Computed values

## MgO4Zn3 in No. 31
an optimally tuned hybrid (PBE-based, with a spin-orbit correction) results
computed direct–fundamental bandgap difference (optimally tuned hybrid functional): 0.00 eV

## N6Sc5Ta in No. 12, nickel in an interstitial position
r²SCAN results
binding energy for single-Ni insertion: -5.56 eV
relaxation volume Ω_rel of an interstitial nickel atom: 15.1 Å^3
Δμ_tot of the cell upon incorporation of a single Ni atom: 0.00 μ_B

## Ba3Ga2Zn3 in No. 63
r²SCAN results
density: 5.33 g/cm^3
formation energy ΔEcp relative to the most competing phases: 35 meV atom⁻¹
crystal binding energy relative to isolated atoms: 2.35 eV/atom
total density of states (TDOS) at EF: 0.62 per eV per atom

## CoGaHf in No. 189
r²SCAN results
density: 11.31 g/cm^3
formation energy ΔEcp relative to the most competing phases: -6 meV atom⁻¹
crystal binding energy relative to isolated atoms: 5.18 eV/atom
total density of states (TDOS) at EF: 0.58 per eV per atom

## BeTe2Zn in No. 115
r²SCAN results
volume per atom: 26 Å³/atom

## CoGeNa2O4 in No. 7
r²SCAN+U results
K0: 77 GPa

## Ga5Ti2 in No. 127
r²SCAN results
density: 6.41 g/cm^3
formation energy ΔEcp relative to the most competing phases: 22 meV atom⁻¹
crystal binding energy relative to isolated atoms: 3.78 eV/atom
total density of states (TDOS) at EF: 0.43 per eV per atom

## La5Sb4Te in Immm
r²SCAN results
formation energy from the elements: -1.6 eV/atom

## AgO2Rb in No. 63
r²SCAN results
self-trapped hole level depth: 0.49 eV
energy gain upon hole self-trapping: 0.12 eV
depth of the small hole polaron state localised on oxygen: 0.49 eV

## Re3Ti in No. 71
r²SCAN results
modulus of elasticity in shear: 156 GPa
E: 402 GPa

## CaCoOS in P63mc
HSE results
computed VBM–CBM gap: 3.3 eV

## Al3AuCe (112) in No. 107
r²SCAN results
r²SCAN adsorption energy of O: -2.287 eV
r2SCAN Ead(OOH): 1.92 eV
r2SCAN adsorption energy of O relative to that of OOH: -4.20 eV

## MnGa2 in P4/mmm, (111) surface
r²SCAN results
specific surface energy: 1.3 J m⁻²

## GeIrNb in No. 62, nickel in an interstitial position
r²SCAN results
binding energy for single-Ni insertion: -2.58 eV
relaxation volume Ω_rel of an interstitial nickel atom: 15.0 Å^3
Δμ_tot of the cell upon incorporation of a single Ni atom: 0.00 μ_B

## CaCdPb (21-31) in No. 189
r²SCAN results
specific surface energy: 0.7 J m⁻²

## BiCa2CrO6 in No. 36
r²SCAN results
remark: the magnetic order is undecided
total magnetic moment per atom: 0.1 μ_B/atom

## As2O6Pd in No. 162, nitrogen in an interstitial position
r²SCAN results
relaxation volume Ω_rel of an interstitial nitrogen atom: 13.5 Å^3
Δμ_tot of the cell upon incorporation of a single N atom: 1 μ_B

## FeSiTi in No. 62
r²SCAN results
total magnetic moment per atom: 0.7 μ_B/atom

## Bi2Mg4O9 in P-3c1, Cu on Mg's site
r²SCAN, against HSE06's band edges results
depth of the donor charge transition level from the CBM: 0.71 eV
trap depth of the deepest defect level, relative to the nearest band edge: 0.71 eV

## FeSi2Ta (012) in No. 71
r²SCAN results
specific surface energy: 2.2 J m⁻²

## HfTa2Te6 in P-31m
vdW-DF-cx results
formation energy from the elements: -0.5 eV/atom

## C2NbTi3 in No. 166, element: C
r²SCAN, with a core hole results
mean C 1s BE (with core hole): 282.03 eV
largest C 1s core-level shift between any two sites: 0.25 eV

## B9MgN in No. 166
derived from HSE06, and from the study of doping limits (r²SCAN, against HSE06's band edges) results
doping-limit window width: 2.89 eV

## Sr2La2CoFeO8 in Cmmm
r²SCAN results
weighted surface energy of the Wulff shape: 1.09 J m⁻²
area fraction of the dominant facet family in the Wulff shape: 34 %
flatness of the equilibrium crystal shape: 1.21
degree of elongation of the equilibrium particle shape: 1.06
Wulff crystal sphericity: 0.90
energy of formation for a particle 5 nanometres in size: -2.673 eV/atom